Simulation summary

Crystal  Case  Method  Remark  Net s spin on the atom (in its PAW sphere) [electrons]  Net p spin on the atom (in its PAW sphere) [electrons]
low-density non-crystalline InGaZnO4 (mass density 4.75 g/cm³)  O atom (neighbours Zn at 1.86 Å (which has 4 O), Zn at 1.91 Å (4 O), In at 2.05 Å (3 O); 5.09 Å from the defect) at an O vacancy holding one H (charge 0; as H on metal; the missing O was bonded to 1 Ga and 2 Zn; nearest metals Ga at 1.7 Å, Zn at 2.8 Å, Zn at 2.8 Å, In at 3.0 Å and In at 3.6 Å)  HSE06 on r2SCAN geometries  a learned potential made the glass; this form is never the stable one in HSE06  0.007  0.054